DFT results

- InTi₂ZrC in P4/mmm, #123: r²SCAN interband ε2 (0.5 eV) 28, interband ε2 (0.75 eV) 22, interband ε2 (1 eV) 19, interband ε2 (1.25 eV) 16, interband ε2 (1.5 eV) 13, interband ε2 (2 eV) 19
- Pd5InSe2 in I4/mmm: r2SCAN+rVV10 interband ε2 (3 eV) 11, interband ε2 (5 eV) 4.2
- Mo₂SbSe₂ in P2₁/m, #11: r²SCAN interband ε2 (0.5 eV) 13, interband ε2 (0.75 eV) 12, interband ε2 (1 eV) 11, interband ε2 (1.25 eV) 9.8, interband ε2 (1.5 eV) 9.4, interband ε2 (2 eV) 11
- Nb₂BC in Cmcm, #63: r²SCAN interband ε2 (0.5 eV) 50, interband ε2 (0.75 eV) 30, interband ε2 (1 eV) 23, interband ε2 (1.25 eV) 15, interband ε2 (1.5 eV) 15, interband ε2 (2 eV) 21
- Mg2Pd6Ag in P42/mnm: r²SCAN interband ε2 (0.5 eV) 64, interband ε2 (0.75 eV) 71, interband ε2 (1 eV) 43, interband ε2 (1.25 eV) 31, interband ε2 (1.5 eV) 25, interband ε2 (2 eV) 17
- SnPd₂Ba₂ in Fdd2, #43: r²SCAN interband ε2 (0.5 eV) 20, interband ε2 (0.75 eV) 26, interband ε2 (1 eV) 31, interband ε2 (1.25 eV) 32, interband ε2 (1.5 eV) 33, interband ε2 (2 eV) 15
- Ga₄Cu₄Sc₃ in Immm, #71: r²SCAN interband ε2 (3 eV) 8.7, interband ε2 (5 eV) 9.5
- AuRuV in P4/nmm, #129: r²SCAN interband ε2 (3 eV) 24, interband ε2 (5 eV) 8.3
- Ru₂ZrSc in Fm3̄m, #225: r²SCAN interband ε2 (3 eV) 16, interband ε2 (5 eV) 12
- Ca2RhGa6 in C2/m: r²SCAN interband ε2 (3 eV) 15, interband ε2 (5 eV) 6.6
- ZnAu₃Y₂ in Fmmm, #69: r²SCAN interband ε2 (0.5 eV) 68, interband ε2 (0.75 eV) 53, interband ε2 (1 eV) 36, interband ε2 (1.25 eV) 22, interband ε2 (1.5 eV) 15, interband ε2 (2 eV) 11
- BiInMg₂ in P2₁/m, #11: r2SCAN+rVV10 interband ε2 (0.5 eV) 46, interband ε2 (0.75 eV) 40, interband ε2 (1 eV) 41, interband ε2 (1.25 eV) 37, interband ε2 (1.5 eV) 35, interband ε2 (2 eV) 36
- Zn₅Ni₄La₂ in Fmmm, #69: r²SCAN interband ε2 (3 eV) 12, interband ε2 (5 eV) 5.6
- In₂AuCa₈ in C2/m, #12: r²SCAN interband ε2 (3 eV) 4.9, interband ε2 (5 eV) 3.4
- Ru₂V₅ in C2/m, #12: r²SCAN interband ε2 (0.5 eV) 73, interband ε2 (0.75 eV) 53, interband ε2 (1 eV) 44, interband ε2 (1.25 eV) 40, interband ε2 (1.5 eV) 37, interband ε2 (2 eV) 34
- ZnNb₄GeC₂ in P6̄m2, #187: r²SCAN interband ε2 (0.5 eV) 83, interband ε2 (0.75 eV) 60, interband ε2 (1 eV) 45, interband ε2 (1.25 eV) 34, interband ε2 (1.5 eV) 27, interband ε2 (2 eV) 20
- SnGa₃Mg₃ in P6₃/m, #176: r²SCAN interband ε2 (0.5 eV) 166, interband ε2 (0.75 eV) 121, interband ε2 (1 eV) 87, interband ε2 (1.25 eV) 69, interband ε2 (1.5 eV) 55, interband ε2 (2 eV) 29
- Au₂Tm in I4/mmm, #139: r²SCAN interband ε2 (0.5 eV) 8.4, interband ε2 (0.75 eV) 9.2, interband ε2 (1 eV) 9.1, interband ε2 (1.25 eV) 11, interband ε2 (1.5 eV) 15, interband ε2 (2 eV) 25
- Ni₄MgLa₂As₃ in P4̄m2, #115: r²SCAN interband ε2 (3 eV) 8.9, interband ε2 (5 eV) 8.0
- Al₇GaLa₂ in P4mm, #99: r²SCAN interband ε2 (0.5 eV) 45, interband ε2 (0.75 eV) 48, interband ε2 (1 eV) 48, interband ε2 (1.25 eV) 38, interband ε2 (1.5 eV) 30, interband ε2 (2 eV) 24
- Sr3Ru2Sn7 in Cmmm: r²SCAN interband ε2 (0.5 eV) 62, interband ε2 (0.75 eV) 40, interband ε2 (1 eV) 38, interband ε2 (1.25 eV) 27, interband ε2 (1.5 eV) 20, interband ε2 (2 eV) 11
- MgEr₂Ge₂ in P4/mbm, #127: r²SCAN interband ε2 (0.5 eV) 16, interband ε2 (0.75 eV) 20, interband ε2 (1 eV) 18, interband ε2 (1.25 eV) 14, interband ε2 (1.5 eV) 15, interband ε2 (2 eV) 19
- Pd₃S in I4̄, #82: r²SCAN interband ε2 (3 eV) 13, interband ε2 (5 eV) 5.6
- Li4MgCd3 in P-4m2: r²SCAN interband ε2 (0.5 eV) 55, interband ε2 (0.75 eV) 31, interband ε2 (1 eV) 13, interband ε2 (1.25 eV) 6.0, interband ε2 (1.5 eV) 3.5, interband ε2 (2 eV) 1.6